Computed values

am-InGaZnO4, O atom (neighbours Ga at 1.92 Å (which has 4 O), Ga at 1.94 Å (4 O), Zn at 1.99 Å (5 O), In at 2.28 Å (6 O); 2.47 Å from the defect) at an O vacancy (charge +2; the missing O was bonded to 2 In and 1 Ga; nearest metals Ga at 2.4 Å, In at 2.5 Å, In at 2.5 Å, Ga at 3.0 Å and Zn at 3.1 Å), 1 eV broadening, energies calibrated against the measured ZnO peak; LAK with a full core hole on r2SCAN geometries (remark: not checked against measurements; a learned potential made the glass); O K-edge absorption cross section at the 1st of 3 peaks: 1.49 Mb; O K-edge absorption cross section at the 2nd of 3 peaks: 0.63 Mb; O K-edge NEXAFS cross section at the 3rd of 3 maxima: 0.45 Mb